LaGaAs [I-4m2, tetragonal] by GGA-PBEsol -> E_form -0.9 eV per atom
ordered PdGe0.25Si0.75 [R3, rhombohedral] by PET-OMat-S (machine-learned potential) -> E_form -0.4 eV per atom
Li2H [P-3m1, trigonal] by DFT-LDA -> E_form -0.3 eV per atom
ordered In0.25Al0.75Sb [Pmm2, orthorhombic] by PET-MAD-S 1.6 (machine-learned potential) -> E_form 0.0 eV per atom
La2FeAlO6 [P4/mmm, tetragonal] by DFT-LDA -> E_form -3.2 eV per atom
Mo2Zr2C3N [R-3m, rhombohedral] by GGA-PBEsol -> E_form -0.5 eV per atom
MgGaAlSe4 [I-4] by GGA-PBEsol -> E_form -0.9 eV per atom
Ti3C2Si MAX phase by DFT-LDA (remark: doubtful: it includes the strain energy of another functional's geometry) -> E_form -0.9 eV per atom
CoNiPAs [Pmm2, orthorhombic] by SCAN (remark: doubtful: it includes the strain energy of another functional's geometry) -> E_form -0.3 eV per atom
AlGaMgO4 [R3m, rhombohedral] by GGA-PBEsol -> E_form -2.5 eV per atom
PbGe2Te3 [Immm, orthorhombic] by r²SCAN -> E_form -0.1 eV per atom
MgZn2O3 [P3m1, trigonal], ordering with P3m1 symmetry, 33% of pairs unlike by LAK (remark: doubtful: it includes the strain energy of another functional's geometry) -> E_form -2.2 eV per atom
Sr2HfTaO6 [P4/mmm] by vdW-DF-cx (remark: doubtful: it includes the strain energy of another functional's geometry) -> E_form -3.5 eV per atom
YAg2ScH8 [I-4, tetragonal] by DFT-LDA (remark: doubtful: it includes the strain energy of another functional's geometry) -> E_form -0.4 eV per atom
InGaAlAs3 [P3m1, trigonal] by PET-OMat-S (machine-learned potential) -> E_form -0.3 eV per atom
ZrTaN2 [P-6m2, hexagonal] by revPBE (remark: doubtful: it includes the strain energy of another functional's geometry) -> E_form -1.1 eV per atom